Calculated properties

r²SCAN predicts that Y2Ni3AuSi4 (P-4m2) has an absorption cross section per unit volume of a small sphere in water from 400 to 700 nm of 17 μm²/μm³ and an absorption cross section per unit volume of a small sphere in water from 700 to 1350 nm of 7.6 μm²/μm³. r²SCAN predicts that BaZnGaGe2 (I-4m2) has an absorption cross section per unit volume of a small sphere in water from 400 to 700 nm of 11 μm²/μm³ and an absorption cross section per unit volume of a small sphere in water from 700 to 1350 nm of 4.1 μm²/μm³.